Calculated properties

| Compound | Case | Theory | Remark | Nitrogen–oxygen bond distance to the surface [Å] | Height along the surface normal, measured from the adsorbate-free slab's topmost heavy atom [Å] |
|---|---|---|---|---|---|
| hydroxylated monoclinic HfO2(-111), with 2.3 terminal OH, 2.3 bridging OH and 2.3 H2O per nm² | N atom (bonded to O of the surface) of reacted NF3 (split into FNO (with O from the slab, with no bond to the surface) and 2 × F (on Hf)), coverage 0.76 per nm² | r2SCAN+rVV10 | other products may be lower | 1.10 | 0.8 |